DFT results

triclinic BiInRb2Br5Cl in P1 by HLE16 → CBM effective mass 0.66 m0
orthorhombic BaO8Cl2 in Fddd by DSH → theoretical max. energy gap near EF 10.91 eV, theoretical E_gap (HOMO-LUMO) 10.91 eV
trigonal RuGa2Al6 intermetallic in P31m, v_Al× defect (13-fold site), 27-atom cell by HSE → electronic density of states near the Fermi level (within about 0.4 eV) 0.243 states/eV per atom
trigonal lithium rhenium bromide Li2ReBr6 in P-31m, isolated sheet, 1 layer by r²SCAN (remark: not the ground state; doubtful: it includes the strain energy of another functional's geometry) → formation enthalpy -1.16 eV atom⁻¹
tetragonal FeRh3Al2 intermetallic in P4/mmm, (1 0 1) face, 8.4 Å film by r²SCAN → average nearest-neighbor distance 2.492 angstrom, film thickness t from the outermost nuclear positions 7.197 angstrom, shortest interatomic contact 2.435 angstrom
tetragonal AuAgIn4 intermetallic in P4/mmm, v_Au× defect, 24-atom cell, from the pure elements by vdW-DF3-opt2 (remark: doubtful: it includes the strain energy of another functional's geometry) → E_f 0.96 eV
Bi2Te3-type In2Te3 in R-3m, Ga substituting for In, 1 in 14 by DFT-LDA → electronic density of states near the Fermi level (within about 0.4 eV) 0.403 states/eV per atom
rhombohedral cesium sodium gallium fluoride Cs2NaGaF6 in R-3m, Hg_Na defect, 1 in 4 by CAM-B3LYP (remark: doubtful: the run may have ended in a false, metastable or unconverged electronic or spin state) → theoretical max. energy gap near EF 3.488 eV, theoretical E_gap (HOMO-LUMO) 0.000 eV, net spin magnetisation per cell 0.500 μB, largest atomic spin magnetic moment 0.257 μB
B2 VRu in Pm-3m, Mn substituting for V, 25% Mn by r²SCAN → spin polarization ratio near the Fermi energy 51.33 %, net spin magnetisation per cell 5.307 μB, largest atomic spin magnetic moment 3.637 μB
tetragonal chromium platinum phosphide CrPt5P in P4/mmm, Sb_Cr defect, 1 in 4 by r2SCAN+rVV10 → electronic density of states near the Fermi level (within about 0.4 eV) 0.550 states/eV per atom, spin polarization ratio near the Fermi energy 58.76 %, net spin magnetisation per cell 11.56 μB, largest atomic spin magnetic moment 3.551 μB
monoclinic francium rubidium copper telluride FrRbCu2Te2(0 1 0) slab in Cm, 6.5 Å film by r2SCAN+rVV10 → electron affinity χ 2.17 eV
orthorhombic scandium aluminum nitride Sc3AlN4 in Pmmn by HSE → theoretical max. energy gap near EF 1.353 eV, theoretical E_gap (HOMO-LUMO) 1.353 eV
SrCaMg4Ag8 in P4/mmm by PET-OMat-S (machine-learned potential) → S-wave velocity of the polycrystalline material 1.827 km/s, Debye temperature derived from elastic moduli 219.8 K
orthorhombic MoPt intermetallic in Pmma, (1 1 0) face, 8.1 Å film by rMS-RPBEl (remark: doubtful: it includes the strain energy of another functional's geometry) → surface energy per unit area 2.90 J/m2
Hf2WAlGa2 in C2/m by MACE-MPA-0 (machine-learned potential) → VRH shear modulus G 79.99 GPa, VRH Young's modulus 207.2 GPa, maximum zone-centre vibrational frequency of the computational cell 315.8 cm-1, formation energy referenced to the R-3m phases of Hf2WAl3 and Hf2WGa3 -14.97 meV per atom, Poisson's ratio νH in the Hill approximation 0.295, longitudinal wave speed cL in a polycrystal 4.887 km/s
monoclinic CaMg8Al4 intermetallic in C2/m by GGA-PBEsol → electronic density of states near the Fermi level (within about 0.4 eV) 0.404 states/eV per atom
L12 Pd3Fe, Al_Fe defect, 1 in 8 by r2SCAN+rVV10 → electronic density of states near the Fermi level (within about 0.4 eV) 0.676 states/eV per atom, spin polarization ratio near the Fermi energy -35.93 %, net spin magnetisation per cell 31.05 μB, largest atomic spin magnetic moment 3.567 μB
trigonal Fe2Co3 intermetallic in P3m1, Al_Fe defect (site 1 of 4), 25% Al by MS-PBEl → electronic density of states near the Fermi level (within about 0.4 eV) 0.990 states/eV per atom, spin polarization ratio near the Fermi energy -51.05 %, net spin magnetisation per cell 16.9 μB, largest atomic spin magnetic moment 2.519 μB
HgZnSe2 in P3m1, Cd substituting for Zn (site 4 of 4), 1 in 12 by r²SCAN → unit-cell parameter a 4.182 angstrom, cell length c 27.71 angstrom, ⟨d⟩ from the doped site to its 4 NNs 2.660 angstrom, volume change per atom 0.963 %
tetragonal SrRh2Zn2 intermetallic in I4/mmm, v_Rh× defect (4-fold site), 30-atom cell, from the pure elements by GGA-PBEsol → E_f 0.53 eV
tetragonal W8Mo intermetallic in I4/mmm by EAM (force field) → atomic volume 15.9 A^3/atom
orthorhombic perovskite TiCaO3, vanadium dopant on a Ti site, 1 in 8 by RS-DDH → theoretical E_gap (HOMO-LUMO) 2.546 eV, net spin magnetisation per cell 1 μB, largest atomic spin magnetic moment 0.822 μB
Ti2Ni3 in Cmcm, (001) surface, 4.3 Å film by r2SCAN+rVV10 (remark: doubtful: it includes the strain energy of another functional's geometry) → surface energy per unit area 2.21 J/m2
tetragonal Ga5PAs4 in I-4m2 by SevenNet-l3i5 (machine-learned potential) → lowest Γ-point phonon frequency excluding acoustic modes (imaginary reported as negative) 58.03 cm-1